Calculations on the removal of one surface atom as SiH2(g) on H adsorbed on clean Si(111)-2×2 (adatom and rest-atom structure), 5.2 atoms/nm² (1.53 nm² surface cell) with HSE06//r²SCAN+rVV10 (remark: not checked against measurements; a rebuilt layer, which a real surface needn't reach; an upper bound) yield a ΔE_removal at the most favorable site found, with any ligands drawn from the surface of 5.12 eV.